Calculated properties

When ZrTi3S8 (Cmmm) is calculated with MACE-MPA-0+D3(BJ) (machine-learned potential), the ΔHf is -1.34 eV/atom. We ran SevenNet-l3i5 (machine-learned potential) on Hf₄Nb₂CN₅ (P3m1) and found that its ΔHf is -1.44 eV/atom. We ran PBE on Mg₂CdO₃ (Immm) (remark: doubtful: it includes the strain energy of another functional's geometry) and found that its ΔHf is -2.04 eV/atom. We ran PET-OMat-S+D3(BJ) (machine-learned potential) on a freestanding sheet of Cd₂HgCl₆ (C2/m) (1-layer) and found that its ΔHf is -1.12 eV/atom. We ran MACE-MPA-0 (machine-learned potential) on RuNiSi₄ (C2/m) and found that its ΔHf is -0.39 eV/atom. When Mg2ZnAs2P4 (P-42m) is calculated with PBE, the ΔHf is -0.05 eV/atom. We ran MACE-MPA-0 (machine-learned potential) on PtVSi (P6₃/mmc) and found that its ΔHf is -0.56 eV/atom. We ran r²SCAN on Pt2AgCu4Al3 (Cm) (remark: doubtful: it includes the strain energy of another functional's geometry) and found that its ΔHf is -0.35 eV/atom. We ran PBE+D3 on ordered In₀.₅Al₁.₅O₃ (R3) (remark: doubtful: it includes the strain energy of another functional's geometry) and found that its ΔHf is -2.79 eV/atom. When a freestanding sheet of SnSb₂Se₂Te₂ (R3m) (1-layer) is calculated with PBE+D3(BJ), the ΔHf is -0.18 eV/atom. When CaHgAs (P6̄2m) is calculated with PET-MAD-S 1.6 (machine-learned potential), the ΔHf is -0.70 eV/atom. Experiment gives Rh2S3 (Pbcn) a formation enthalpy of -262.47 kJ/mol, or -0.54406 eV/atom (298 K). When Rh2S3 (R-3c) is calculated with PET-OMAD-S+D3(BJ) (machine-learned potential), the ΔHf is -0.69 eV/atom. When MgCdZn₄O₆ (P3m1) is calculated with PBEsol, the ΔHf is -1.58 eV/atom. We ran PBE+D3(BJ) on ordered In₀.₂₅Ga₀.₇₅Se (Cm) and found that its ΔHf is -0.52 eV/atom. When GeBi₂S₂Te₂ (R3m) is calculated with LDA (remark: doubtful: it includes the strain energy of another functional's geometry), the ΔHf is -0.26 eV/atom. We ran MACE-MPA-0 (machine-learned potential) on Y3Sc4N7 (R3m) and found that its ΔHf is -1.82 eV/atom. When ordered AgMg₀.₅Zn₁.₅ (Cmcm) is calculated with PET-OMAD-S (machine-learned potential), the ΔHf is -0.04 eV/atom. When Cd2SSe (Pmn21) is calculated with PBEsol, the ΔHf is -0.59 eV/atom. When HfGeSi₄N₈ (Pm) is calculated with LDA (remark: doubtful: it includes the strain energy of another functional's geometry), the ΔHf is -1.18 eV/atom. When In4AlAs4Sb (I-4) is calculated with PBE+D3(BJ), the ΔHf is -0.18 eV/atom. We ran LDA on CoNi₂Si₆ (Immm) (remark: doubtful: it includes the strain energy of another functional's geometry) and found that its ΔHf is -0.52 eV/atom. When ordered Mg₀.₅Zn₀.₅O (R3̄m) is calculated with PBEsol, the ΔHf is -2.07 eV/atom. When half-Heusler yttrium platinum antimonide is calculated with PBEsol, the ΔHf is -1.23 eV/atom. We ran PET-MAD-S 1.6 (machine-learned potential) on ordered InP₀.₅Sb₀.₅ (Cm) and found that its ΔHf is -0.27 eV/atom. We ran PET-MAD-S 1.6 (machine-learned potential) on WSSe (R3m) (remark: doubtful: it includes the strain energy of another functional's geometry) and found that its ΔHf is -0.76 eV/atom. We ran r²SCAN on TaNbO5 (Pmn21) (remark: doubtful: it includes the strain energy of another functional's geometry) and found that its ΔHf is -2.92 eV/atom. When Ga₃Te₄ (Fd3̄m) is calculated with PET-MAD-S 1.6 (machine-learned potential), the ΔHf is -0.24 eV/atom. We ran r²SCAN on ZrWC₂ (P6̄m2) (remark: doubtful: it includes the strain energy of another functional's geometry) and found that its ΔHf is -0.18 eV/atom. As measured, ZrO2 (monoclinic, P21/c) has a formation enthalpy of -1094.8 kJ/mol (298 K). When zirconia (ZrO₂) (P4₂/nmc) is calculated with LDA (remark: doubtful: it includes the strain energy of another functional's geometry), the ΔHf is -3.85 eV/atom. When SnSiS2Se2 (C2) is calculated with PBEsol, the ΔHf is -0.43 eV/atom. We ran r²SCAN on ordered Zn₀.₇₅Cd₀.₂₅Te (P4̄3m) and found that its ΔHf is -0.56 eV/atom. When ordered Ga₀.₅Al₀.₅As (Pmc2₁) is calculated with PBE (remark: doubtful: it includes the strain energy of another functional's geometry), the ΔHf is -0.41 eV/atom.